First-principles data

At the PBEsol+D3(BJ) level, a nanosheet of cadmium chloride CdCl2 (space group R-3m) (2-layer) shows an electron affinity of 3.77 eV.
At the HSEsol level, a (0 0 1)-oriented diamond cubic Si surface (H-passivated thin film, t = 5.5 Å) shows an electron affinity of 3.18 eV.
At the GGA-PBEsol level, a neutral oxygen-site vacancy (next to 2 Ir and 1 Ti) in titanium iridium oxide TiIrO4 (space group Cmmm) (24-site supercell) shows an electronic density of states near the Fermi level (within about 0.4 eV) of 0.421 states/eV per atom.
According to LDA, a (1 0 1)-oriented CuAl2-type CrSb2 surface (10.8-Å-thick slab) has a net magnetization of 0.66 μ_B/atom.